Formula, Symmetry, System, Method, Remark, Surface energy γ [J m⁻²]
(110)-oriented Y4ScAg5 surface, P4/mmm, 7.4 Å slab, DFT (PBEsol), -, 1.2
(11-20)-oriented Sc2SbTe surface, P63/mmc, 6.1 Å slab, r2SCAN meta-GGA, -, 1.0
Cs2ScAgF6, Fm-3m, "(110) surface, 6.3 Å film", DFT (PBEsol), -, 0.3
(10-10)-oriented Sc3RhAl3Sn2 surface, P-62m, 6.0 Å slab, HISS, doubtful: it includes the strain energy of another functional's geometry, 1.2
RhPt8Pd2, C2/m, "(100) surface, 13.6 Å film", DFT (PBEsol), -, 2.2
(010)-oriented Sc2PtPdGa4 surface, Amm2, 8.4 Å slab, PET-OMAD-S (machine-learned potential), -, 1.5
(100)-oriented Na2CdSnS4 surface, I-4, 12.9 Å slab, DFT (PBEsol), -, 0.3
(11-20)-oriented ScMoO2 surface, R-3m, 7.6 Å slab, DFT (PBEsol), -, 0.6
(11-20)-oriented LaPtPdIn surface, P-6m2, 6.9 Å slab, HSE06 hybrid DFT, doubtful: it includes the strain energy of another functional's geometry, 1.1
RbBS2, R-3c, "(10-11) surface, 11.2 Å film", r2SCAN+D3(BJ)+SOC, doubtful: it includes the strain energy of another functional's geometry, 0.2
(110)-oriented ScZrZn2 surface, P4/mmm, 9.2 Å slab, BLYP, -, 1.2
InGaP2, Cm, "(010) surface, 10.0 Å film", HSE06 hybrid DFT, -, 0.7